Computed values

spinel cadmium indate (Fd-3m) (temperature: 600 K) was studied in r2SCAN, where its frequency below which heat is carried in 100 nm grains (50%) equals 63 cm-1 and its frequency below which heat is carried in 100 nm grains (90%) equals 178 cm-1. BaBi2Al4O12 (I4/m) (at 300 K) was studied in r2SCAN, where its frequency below which heat is carried in 100 nm grains (50%) equals 63 cm-1 and its frequency below which heat is carried in 100 nm grains (90%) equals 266 cm-1. Within r²SCAN+rVV10, Janus SnSeS (P3m1) (temperature: 300 K) is found to have a frequency below which heat is carried in 100 nm grains (50%) of 64 cm-1 and a frequency below which heat is carried in 100 nm grains (90%) of 121 cm-1. NdBi2O4Cl (P4/mmm) (temperature: 300 K) was studied in r2SCAN, where its frequency below which heat is carried in 100 nm grains (50%) equals 71 cm-1 and its frequency below which heat is carried in 100 nm grains (90%) equals 321 cm-1.